compound; case; functional; remark; result
non-crystalline SiO2 with free OH at an areal density of 1.4 nm⁻²; etch step (*O)3Si(OH) + HF(g) + NH3(g) → (*O)3SiF + H2O(g) + NH3(g) (HF replacing OH, with NH3 as the proton's relay), reacting Si initially has O nearest neighbors at 1.62, 1.64, 1.64 and 1.66 Å and loses its bond to the one at 1.62 Å, 1.45 nm² cell; HSE06-D3(BJ)//r2SCAN+rVV10; "r2SCAN+rVV10 missed its lab check on barriers; a higher saddle may lie on the way; a lower path may exist; one patch of a glass that a learned potential made; one site of one small amorphous model; other bonds change too; the barrier may be largely the molecule's release from another site; the saddle covers only part of the step; the surface is metastable, as it has a lower form"; "activation energy from the adsorbed state 1.40 eV; barrier height relative to the separated reactants -0.65 eV; effective barrier (largest energy rise from an earlier to a later state along the pathway, including desorption) 2.26 eV"
(110)-oriented germanium in which every top surface atom carries one H atom; etch step Cl2(g) → Cl (on a further Ge) + Cl (on the site's own Ge and its neighbour Ge), with the surface's Ge-Ge and Ge-Ge (the named bond) parted (the first reaction of Cl2 near the Ge-Ge chain bond of (*Ge)(*GeH)2GeCl), 1.36 nm² supercell; HSE06-D3(BJ)//r2SCAN+rVV10; "r2SCAN+rVV10 missed its lab check on barriers; another bond may react more easily"; "activation energy from the adsorbed state 0.84 eV; barrier height relative to the separated reactants 0.58 eV; reverse activation energy 1.24 eV; overall forward barrier (maximum energy rise between any two states in reaction order) 0.84 eV"